First-principles data

r2SCAN predicts that a neutral platinum-on-hafnium antisite defect (Pt_Hf) in ZnNiPtHf in F4̄3m (32-atom cell) has a DOS near EF (about ±0.4 eV) of 0.551 states/eV per atom. TM gives a neutral O interstitial in TaNb15 in Cmmm (32-atom cell) a DOS near EF (about ±0.4 eV) of 1.209 states/eV per atom.